Simulation summary

LaSnO (P4/nmm)
functional: Ziman's formula (on r2SCAN's electron-phonon coupling, with PBEsol's spin-orbit correction)
temperature coefficient of the phonon-limited resistivity at 300 K (r2SCAN, with any spin-orbit correction): 0.343 % per K

VW3 (Fm-3m)
functional: Ziman's formula (on r2SCAN's electron-phonon coupling, with PBEsol's spin-orbit correction)
temperature coefficient of the phonon-limited resistivity at 300 K (r2SCAN, with any spin-orbit correction): 0.386 % per K

HfPd5 (Cmmm)
functional: Ziman's formula (on r2SCAN's electron-phonon coupling, with PBEsol's spin-orbit correction)
temperature coefficient of the phonon-limited resistivity at 300 K (r2SCAN, with any spin-orbit correction): 0.356 % per K

LaPtGa3 (I4mm)
functional: Ziman's formula (on r2SCAN's electron-phonon coupling, with PBEsol's spin-orbit correction)
temperature coefficient of the phonon-limited resistivity at 300 K (r2SCAN, with any spin-orbit correction): 0.350 % per K

Hf6NiSb2 (P-62m)
functional: Ziman's formula (on r2SCAN's electron-phonon coupling, with PBEsol's spin-orbit correction)
temperature coefficient of the phonon-limited resistivity at 300 K (r2SCAN, with any spin-orbit correction): 0.351 % per K

Ta2W5 (R-3m)
functional: Ziman's formula (on r2SCAN's electron-phonon coupling, with PBEsol's spin-orbit correction)
temperature coefficient of the phonon-limited resistivity at 300 K (r2SCAN, with any spin-orbit correction): 0.366 % per K

Nb2PtTe6 (C2/m), spin-orbit: if heavy
functional: Ziman's formula (on r2SCAN's electron-phonon coupling, with PBEsol's spin-orbit correction)
temperature coefficient of the phonon-limited resistivity at 300 K (r2SCAN, with any spin-orbit correction): 0.352 % per K

Zr2PbSi3 (Pmmn)
functional: Ziman's formula (on r2SCAN's electron-phonon coupling, with PBEsol's spin-orbit correction)
temperature coefficient of the phonon-limited resistivity at 300 K (r2SCAN, with any spin-orbit correction): 0.380 % per K